DFT results

With r2SCAN+rVV10, we obtain for amorphous Si77Mg23 oxide (remark: a learned potential made the glass) a harmonic c_V at 500 K of 0.992 J g⁻¹ K⁻¹ and a harmonic c_V at 600 K of 1.05 J g⁻¹ K⁻¹.